Relaxed structures from a DFT study of interstitial Ar at the Frank partial of interstitial type in Si (Fd-3m)

They can include metastable forms and reference structures, such as a clean host or a free molecule. Learned potentials proposed many of the starting structures, and made any amorphous part.

The defect in the dipole's cell (ArSi624, charge -2), relaxed in r2SCAN:
625
Lattice="20.0514 -20.3168 -0.0005 20.2121 20.3168 -0.0013 0 0 15.3992" pbc="T T T"
Si 25.347 -12.395 0.021
Si 18.622 -9.757 0.02
Si 14.088 -9.148 0.004
Si 20.872 -9.015 0.042
Si 14.121 -6.756 0.044
Si 25.56 6.77 0.048
Si 18.806 9.024 0.036
Si 25.593 9.161 0.004
Si 21.058 9.767 0.017
Si 14.321 10.068 0.05
Si 14.334 12.414 0.003
Si 25.36 -10.052 0.06
Si 27.648 -9.521 0.105
Si 27.646 -7.14 0.124
Si 20.898 -6.664 0.083
Si 29.916 -6.555 0.128
Si 23.175 -5.98 0.106
Si 16.352 -5.889 0.069
Si 16.372 -3.51 0.121
Si 11.803 -2.799 0.12
Si 18.645 -2.735 0.134
Si 21.03 2.746 0.134
Si 23.305 3.521 0.126
Si 16.452 3.612 0.142
Si 23.328 5.9 0.071
Si 16.497 5.987 0.099
Si 9.774 6.565 0.132
Si 18.777 6.672 0.079
Si 12.04 7.147 0.119
Si 12.038 9.527 0.1
Si 29.908 -4.158 0.183
Si 23.191 -3.602 0.163
Si 25.461 -2.89 0.208
Si 18.703 -0.364 0.197
Si 20.974 0.375 0.2
Si 14.167 2.903 0.17
Si 27.861 2.852 0.152
Si 9.756 4.169 0.177
Si 25.457 -0.463 0.315
Si 14.178 0.485 0.284
Si 11.922 -0.287 0.425
Si 27.676 0.38 0.526
Si 8.318 -1.34 1.47
Si 31.405 1.397 1.51
Si 6.032 -1.139 1.592
Si 33.692 1.177 1.613
Si 19.753 -19.145 1.745
Si 35.887 -1.942 1.745
Si 33.795 -1.08 1.706
Si 5.962 1.122 1.651
Si 3.853 1.954 1.733
Si 37.818 1.987 1.728
Si 22.109 18.345 1.728
Si 19.964 19.159 1.746
Si 17.547 -15.987 1.834
Si 6.41 -4.778 1.836
Si 8.524 -3.637 1.84
Si 33.29 4.801 1.841
Si 19.947 15.213 1.843
Si 22.146 16.002 1.829
Si 24.115 -16.062 1.866
Si 19.744 -15.2 1.852
Si 26.436 -13.252 1.945
Si 13.05 -13.191 1.87
Si 19.736 -12.868 1.897
Si 15.235 -12.218 1.889
Si 21.973 -12.144 1.919
Si 15.244 -9.859 1.926
Si 10.791 -9.563 1.891
Si 17.475 -9.013 1.948
Si 10.865 -7.192 1.886
Si 33.318 -4.72 1.864
Si 35.621 -4.239 1.854
Si 31.169 3.683 1.86
Si 6.359 4.74 1.897
Si 28.818 7.207 1.889
Si 22.208 9.025 1.945
Si 28.891 9.578 1.891
Si 24.439 9.874 1.926
Si 17.713 12.158 1.91
Si 24.454 12.234 1.884
Si 19.952 12.881 1.891
Si 26.639 13.211 1.863
Si 13.25 13.269 1.93
Si 28.735 -10.438 2.032
Si 21.993 -9.809 1.962
Si 24.271 -9.184 1.987
Si 30.999 -7.491 2.035
Si 24.293 -6.821 2.025
Si 17.498 -6.651 1.991
Si 12.969 -6.01 1.972
Si 19.758 -5.883 2.013
Si 12.971 -3.58 2.036
Si 19.919 5.893 2.008
Si 26.706 6.04 1.986
Si 13.108 6.213 2.047
Si 22.181 6.662 1.991
Si 15.388 6.835 2.019
Si 8.689 7.499 2.042
Si 15.412 9.199 1.977
Si 17.691 9.822 1.956
Si 10.952 10.447 2.028
Si 26.574 -6.201 2.051
Si 26.604 -3.793 2.097
Si 19.784 -3.52 2.061
Si 28.881 -3.136 2.143
Si 22.062 -2.792 2.089
Si 15.223 -2.723 2.053
Si 22.089 -0.416 2.145
Si 17.568 0.429 2.13
Si 24.449 2.739 2.064
Si 17.595 2.803 2.07
Si 10.792 3.161 2.137
Si 19.881 3.53 2.054
Si 26.697 3.618 2.063
Si 13.071 3.807 2.084
Si 15.306 -0.33 2.181
Si 24.343 0.346 2.211
Si 10.883 0.725 2.425
Si 28.791 -0.693 2.454
Si 8.835 -0.068 3.334
Si 30.857 0.093 3.337
Si 5.062 -1.936 3.539
Si 34.672 1.971 3.549
Si 32.531 -1.576 3.567
Si 2.911 -1.162 3.637
Si 36.819 1.18 3.645
Si 7.159 1.595 3.572
Si 20.773 -18.34 3.671
Si 36.878 -1.136 3.666
Si 2.857 1.152 3.657
Si 18.959 18.354 3.677
Si 20.826 -15.997 3.77
Si 23.044 -15.261 3.794
Si 16.455 -15.212 3.766
Si 16.407 -12.89 3.809
Si 23.069 -12.947 3.841
Si 18.624 -12.092 3.826
Si 11.935 -10.22 3.818
Si 9.715 -6.539 3.801
Si 5.205 -4.226 3.752
Si 9.747 -4.153 3.788
Si 32.243 -3.864 3.793
Si 7.443 3.881 3.818
Si 29.935 4.181 3.803
Si 34.496 4.256 3.759
Si 29.964 6.563 3.809
Si 32.088 7.736 3.797
Si 27.745 10.239 3.817
Si 21.069 12.107 3.819
Si 27.807 12.6 3.794
Si 23.286 12.909 3.804
Si 16.622 12.962 3.832
Si 23.247 15.232 3.758
Si 16.648 15.276 3.781
Si 18.87 16.011 3.763
Si 25.35 -12.391 3.87
Si 25.364 -10.047 3.909
Si 18.628 -9.751 3.869
Si 14.088 -9.146 3.854
Si 20.879 -9.009 3.89
Si 14.12 -6.755 3.894
Si 20.906 -6.659 3.932
Si 16.351 -5.888 3.919
Si 23.326 5.903 3.923
Si 16.498 5.985 3.947
Si 18.777 6.671 3.929
Si 25.555 6.778 3.905
Si 18.807 9.022 3.884
Si 25.591 9.167 3.858
Si 12.038 9.528 3.948
Si 21.059 9.765 3.866
Si 14.323 10.062 3.9
Si 14.34 12.407 3.855
Si 27.65 -9.517 3.953
Si 27.648 -7.134 3.97
Si 29.914 -6.548 3.974
Si 23.185 -5.973 3.954
Si 29.929 -4.147 4.026
Si 23.225 -3.598 4
Si 16.369 -3.509 3.974
Si 25.511 -2.89 4.032
Si 11.802 -2.799 3.97
Si 18.64 -2.734 3.988
Si 21.028 2.748 3.987
Si 27.879 2.821 3.985
Si 14.167 2.902 4.018
Si 23.302 3.524 3.981
Si 16.452 3.61 3.991
Si 9.756 4.168 4.027
Si 9.774 6.565 3.982
Si 12.04 7.147 3.968
Si 25.501 -0.471 4.148
Si 18.696 -0.363 4.053
Si 20.964 0.377 4.061
Si 14.178 0.484 4.133
Si 11.922 -0.287 4.275
Si 27.759 0.305 4.307
Si 8.315 -1.34 5.322
Si 31.394 1.363 5.313
Si 6.029 -1.14 5.445
Si 33.683 1.161 5.437
Si 33.747 -1.103 5.477
Si 5.96 1.122 5.503
Si 19.766 -19.144 5.592
Si 35.856 -1.942 5.576
Si 3.851 1.954 5.586
Si 37.834 1.99 5.573
Si 22.126 18.343 5.571
Si 19.987 19.161 5.584
Si 24.114 -16.062 5.716
Si 17.554 -15.984 5.682
Si 19.749 -15.198 5.701
Si 13.047 -13.189 5.719
Si 19.739 -12.866 5.747
Si 15.234 -12.217 5.738
Si 10.79 -9.561 5.743
Si 10.864 -7.191 5.737
Si 6.409 -4.778 5.688
Si 33.331 -4.727 5.718
Si 35.631 -4.242 5.703
Si 8.523 -3.638 5.691
Si 31.168 3.657 5.696
Si 6.359 4.74 5.746
Si 33.281 4.802 5.688
Si 28.812 7.215 5.74
Si 28.888 9.584 5.743
Si 24.453 12.236 5.737
Si 19.956 12.879 5.739
Si 26.639 13.21 5.716
Si 19.954 15.211 5.69
Si 22.152 16 5.676
Si 26.436 -13.251 5.794
Si 21.976 -12.142 5.769
Si 15.245 -9.859 5.775
Si 21.996 -9.807 5.812
Si 24.274 -9.182 5.836
Si 17.477 -9.011 5.797
Si 17.5 -6.649 5.839
Si 12.967 -6.01 5.822
Si 26.712 6.025 5.83
Si 22.18 6.663 5.844
Si 22.207 9.026 5.797
Si 15.416 9.19 5.824
Si 17.693 9.819 5.805
Si 24.437 9.877 5.779
Si 17.718 12.154 5.758
Si 13.253 13.263 5.779
Si 28.736 -10.437 5.88
Si 31 -7.489 5.88
Si 24.297 -6.819 5.874
Si 26.579 -6.2 5.899
Si 19.763 -5.881 5.86
Si 26.616 -3.793 5.944
Si 12.969 -3.58 5.887
Si 19.797 -3.518 5.905
Si 22.082 -2.791 5.926
Si 15.219 -2.722 5.904
Si 24.459 2.735 5.911
Si 17.593 2.805 5.922
Si 19.879 3.532 5.907
Si 26.713 3.594 5.903
Si 13.07 3.805 5.933
Si 19.917 5.895 5.86
Si 13.109 6.209 5.894
Si 15.39 6.828 5.867
Si 8.689 7.5 5.891
Si 10.953 10.448 5.875
Si 28.897 -3.146 5.994
Si 22.114 -0.416 5.987
Si 15.302 -0.329 6.034
Si 24.379 0.342 6.048
Si 17.563 0.43 5.984
Si 10.792 3.16 5.987
Si 28.806 -0.708 6.301
Si 10.883 0.724 6.274
Si 8.835 -0.068 7.185
Si 30.872 0.087 7.167
Si 5.057 -1.935 7.394
Si 32.542 -1.586 7.378
Si 7.159 1.594 7.422
Si 34.681 1.971 7.366
Si 20.767 -18.342 7.527
Si 2.904 -1.163 7.493
Si 36.899 -1.138 7.478
Si 2.852 1.151 7.51
Si 36.826 1.178 7.481
Si 18.975 18.352 7.503
Si 20.825 -15.998 7.622
Si 23.042 -15.262 7.645
Si 16.456 -15.212 7.612
Si 5.204 -4.225 7.603
Si 9.746 -4.154 7.64
Si 32.25 -3.871 7.639
Si 29.937 4.176 7.64
Si 34.498 4.255 7.595
Si 32.088 7.736 7.648
Si 27.807 12.599 7.647
Si 23.245 15.234 7.611
Si 16.662 15.271 7.625
Si 18.88 16.01 7.609
Si 16.408 -12.891 7.658
Si 23.067 -12.948 7.691
Si 25.349 -12.393 7.72
Si 18.624 -12.092 7.675
Si 11.935 -10.22 7.668
Si 18.627 -9.752 7.718
Si 14.088 -9.146 7.703
Si 20.878 -9.01 7.739
Si 14.121 -6.755 7.744
Si 9.715 -6.539 7.653
Si 7.442 3.88 7.668
Si 29.965 6.56 7.651
Si 18.806 9.023 7.736
Si 25.593 9.16 7.706
Si 21.057 9.767 7.717
Si 14.327 10.049 7.745
Si 27.745 10.237 7.67
Si 21.067 12.109 7.672
Si 14.347 12.389 7.696
Si 23.284 12.912 7.657
Si 16.626 12.957 7.678
Si 25.363 -10.05 7.759
Si 27.65 -9.52 7.802
Si 27.649 -7.138 7.819
Si 20.905 -6.659 7.781
Si 29.916 -6.558 7.821
Si 23.185 -5.975 7.802
Si 16.352 -5.888 7.768
Si 23.226 -3.6 7.846
Si 16.372 -3.509 7.82
Si 11.801 -2.8 7.822
Si 18.645 -2.734 7.831
Si 21.032 2.746 7.835
Si 27.886 2.808 7.837
Si 23.308 3.519 7.829
Si 16.451 3.613 7.843
Si 23.329 5.899 7.772
Si 16.496 5.987 7.8
Si 9.773 6.562 7.83
Si 18.776 6.673 7.78
Si 25.56 6.768 7.751
Si 12.04 7.14 7.814
Si 12.041 9.518 7.79
Si 29.937 -4.16 7.878
Si 25.512 -2.894 7.879
Si 18.704 -0.363 7.899
Si 20.977 0.375 7.903
Si 14.166 2.903 7.87
Si 9.755 4.167 7.876
Si 25.515 -0.476 8.001
Si 14.176 0.485 7.985
Si 11.92 -0.287 8.126
Si 27.779 0.287 8.167
Si 31.417 1.402 9.111
Si 8.315 -1.341 9.173
Si 33.847 -1.088 9.216
Si 6.029 -1.14 9.297
Si 33.702 1.172 9.257
Si 19.748 -19.146 9.445
Si 35.924 -1.953 9.399
Si 5.96 1.122 9.353
Si 3.851 1.952 9.436
Si 37.812 1.985 9.428
Si 22.106 18.346 9.426
Si 19.961 19.158 9.438
Si 17.546 -15.988 9.532
Si 6.407 -4.778 9.538
Si 33.357 -4.761 9.536
Si 35.647 -4.247 9.544
Si 8.522 -3.637 9.541
Si 31.176 3.678 9.535
Si 33.293 4.802 9.533
Si 19.95 15.214 9.545
Si 22.147 16.003 9.529
Si 24.112 -16.064 9.567
Si 19.743 -15.202 9.551
Si 26.434 -13.255 9.643
Si 13.051 -13.19 9.567
Si 19.734 -12.87 9.597
Si 15.236 -12.217 9.587
Si 21.971 -12.147 9.619
Si 15.245 -9.859 9.625
Si 10.791 -9.564 9.594
Si 17.476 -9.013 9.646
Si 10.865 -7.193 9.588
Si 6.357 4.737 9.596
Si 28.818 7.202 9.591
Si 22.207 9.025 9.646
Si 28.892 9.575 9.593
Si 24.438 9.875 9.626
Si 17.715 12.158 9.611
Si 24.453 12.235 9.585
Si 19.953 12.882 9.592
Si 13.262 13.237 9.617
Si 26.638 13.211 9.566
Si 28.733 -10.444 9.729
Si 21.991 -9.811 9.661
Si 24.269 -9.188 9.685
Si 31.008 -7.521 9.712
Si 24.291 -6.825 9.722
Si 17.499 -6.65 9.689
Si 26.573 -6.209 9.746
Si 12.969 -6.011 9.672
Si 19.761 -5.883 9.708
Si 12.971 -3.58 9.736
Si 19.918 5.894 9.709
Si 26.715 6.019 9.679
Si 13.108 6.213 9.746
Si 22.181 6.663 9.691
Si 15.388 6.834 9.721
Si 8.687 7.495 9.741
Si 15.413 9.197 9.681
Si 17.691 9.822 9.657
Si 10.955 10.426 9.717
Si 26.607 -3.802 9.791
Si 19.792 -3.519 9.751
Si 28.888 -3.168 9.843
Si 22.074 -2.794 9.769
Si 15.223 -2.722 9.753
Si 22.115 -0.418 9.834
Si 17.567 0.429 9.829
Si 24.461 2.73 9.761
Si 17.595 2.805 9.771
Si 10.792 3.161 9.837
Si 19.881 3.531 9.754
Si 26.716 3.587 9.752
Si 13.07 3.808 9.784
Si 15.306 -0.33 9.881
Si 24.382 0.336 9.896
Si 10.883 0.725 10.125
Si 28.865 -0.72 10.166
Si 30.974 0.099 10.935
Si 8.835 -0.067 11.035
Si 32.706 -1.594 11.112
Si 5.052 -1.935 11.243
Si 34.638 1.945 11.236
Si 2.898 -1.163 11.342
Si 36.865 -1.137 11.35
Si 36.797 1.177 11.339
Si 7.16 1.595 11.273
Si 20.763 -18.346 11.374
Si 32.241 -3.902 11.408
Si 2.85 1.151 11.36
Si 18.949 18.357 11.369
Si 20.819 -16.003 11.471
Si 23.037 -15.268 11.494
Si 16.446 -15.223 11.464
Si 23.061 -12.955 11.541
Si 16.401 -12.899 11.508
Si 18.618 -12.099 11.526
Si 11.937 -10.225 11.518
Si 9.716 -6.539 11.502
Si 5.202 -4.225 11.454
Si 9.747 -4.154 11.489
Si 7.443 3.881 11.518
Si 29.946 4.156 11.495
Si 34.487 4.236 11.451
Si 29.971 6.545 11.504
Si 32.09 7.728 11.497
Si 27.746 10.236 11.517
Si 21.066 12.109 11.521
Si 27.808 12.598 11.495
Si 23.283 12.911 11.506
Si 16.621 12.964 11.532
Si 23.244 15.234 11.461
Si 16.65 15.278 11.485
Si 18.87 16.014 11.465
Si 25.342 -12.403 11.569
Si 25.351 -10.063 11.608
Si 18.622 -9.757 11.568
Si 14.088 -9.149 11.553
Si 20.873 -9.016 11.589
Si 14.121 -6.757 11.594
Si 20.899 -6.665 11.63
Si 29.906 -6.631 11.649
Si 16.352 -5.889 11.618
Si 23.329 5.9 11.62
Si 16.497 5.987 11.649
Si 18.777 6.673 11.63
Si 25.56 6.769 11.597
Si 18.806 9.024 11.586
Si 25.593 9.161 11.554
Si 12.039 9.527 11.649
Si 21.057 9.767 11.567
Si 14.323 10.065 11.604
Si 14.338 12.41 11.562
Si 27.636 -9.538 11.652
Si 27.628 -7.163 11.665
Si 23.177 -5.982 11.65
Si 29.866 -4.273 11.703
Si 23.207 -3.605 11.689
Si 16.373 -3.51 11.67
Si 25.485 -2.904 11.719
Si 11.803 -2.799 11.67
Si 18.646 -2.735 11.682
Si 18.703 -0.364 11.747
Si 20.974 0.375 11.748
Si 21.031 2.746 11.683
Si 27.888 2.798 11.686
Si 14.167 2.904 11.719
Si 23.307 3.521 11.675
Si 16.452 3.612 11.692
Si 9.756 4.169 11.727
Si 9.774 6.565 11.682
Si 12.039 7.147 11.668
Si 25.52 -0.484 11.846
Si 14.178 0.485 11.833
Si 11.922 -0.287 11.975
Si 27.788 0.278 12.023
Ar 30.883 -1.946 13.026
Si 8.313 -1.341 13.021
Si 31.371 1.316 13.033
Si 6.026 -1.139 13.145
Si 33.664 1.146 13.144
Si 33.787 -1.112 13.176
Si 5.96 1.122 13.202
Si 19.747 -19.146 13.294
Si 35.887 -1.94 13.287
Si 3.85 1.953 13.285
Si 37.81 1.981 13.275
Si 22.104 18.345 13.276
Si 19.958 19.159 13.292
Si 24.112 -16.063 13.416
Si 17.543 -15.993 13.383
Si 19.739 -15.207 13.401
Si 13.045 -13.205 13.419
Si 19.728 -12.876 13.447
Si 15.23 -12.225 13.438
Si 10.791 -9.564 13.441
Si 10.866 -7.193 13.436
Si 6.408 -4.778 13.387
Si 33.307 -4.693 13.401
Si 35.617 -4.236 13.401
Si 8.523 -3.637 13.39
Si 31.169 3.623 13.392
Si 6.358 4.739 13.446
Si 33.278 4.781 13.388
Si 28.819 7.203 13.437
Si 28.892 9.575 13.441
Si 24.453 12.234 13.434
Si 19.951 12.882 13.441
Si 26.638 13.211 13.415
Si 19.948 15.215 13.395
Si 22.146 16.002 13.38
Si 26.434 -13.252 13.494
Si 21.964 -12.156 13.469
Si 15.243 -9.864 13.475
Si 21.979 -9.824 13.512
Si 24.253 -9.21 13.537
Si 17.474 -9.015 13.497
Si 17.499 -6.652 13.539
Si 12.969 -6.011 13.521
Si 26.713 6.025 13.525
Si 22.181 6.662 13.54
Si 22.207 9.025 13.495
Si 15.413 9.197 13.53
Si 17.69 9.823 13.507
Si 24.438 9.875 13.475
Si 17.713 12.159 13.462
Si 13.245 13.289 13.479
Si 28.734 -10.439 13.581
Si 30.999 -7.497 13.583
Si 24.264 -6.854 13.574
Si 26.539 -6.257 13.601
Si 19.76 -5.884 13.559
Si 12.972 -3.58 13.585
Si 19.793 -3.52 13.603
Si 22.076 -2.793 13.624
Si 15.223 -2.722 13.602
Si 24.457 2.736 13.608
Si 17.595 2.804 13.62
Si 19.881 3.53 13.603
Si 26.71 3.597 13.593
Si 13.071 3.808 13.634
Si 19.918 5.894 13.558
Si 13.108 6.213 13.597
Si 15.389 6.834 13.57
Si 8.688 7.499 13.592
Si 10.953 10.443 13.579
Si 26.452 -3.867 13.666
Si 28.679 -3.268 13.748
Si 22.112 -0.417 13.68
Si 15.306 -0.33 13.731
Si 24.375 0.343 13.735
Si 17.567 0.429 13.679
Si 10.793 3.161 13.687
Si 10.885 0.725 13.974
Si 28.654 -0.699 14.139
Si 8.837 -0.067 14.882
Si 30.824 0.123 14.98
Si 5.052 -1.934 15.091
Si 7.162 1.595 15.121
Si 34.651 1.941 15.089
Si 20.764 -18.343 15.223
Si 32.613 -1.511 15.19
Si 2.898 -1.163 15.191
Si 36.872 -1.135 15.214
Si 2.85 1.151 15.208
Si 36.809 1.178 15.193
Si 18.953 18.355 15.226
Si 20.822 -16 15.321
Si 23.04 -15.264 15.344
Si 16.445 -15.223 15.314
Si 5.203 -4.225 15.302
Si 9.748 -4.154 15.338
Si 32.237 -3.816 15.35
Si 29.946 4.164 15.345
Si 34.488 4.233 15.302
Si 32.089 7.73 15.347
Si 27.809 12.598 15.343
Si 23.245 15.234 15.31
Si 16.643 15.28 15.33
Si 18.866 16.012 15.314
Si 23.065 -12.95 15.391
Si 16.401 -12.9 15.358
Si 18.618 -12.099 15.376
Si 11.936 -10.224 15.367
Si 9.716 -6.539 15.351
Si 7.444 3.881 15.367
Si 29.968 6.55 15.353
Si 27.746 10.235 15.366
Si 21.066 12.109 15.37
Si 23.284 12.91 15.355
Si 16.618 12.965 15.382
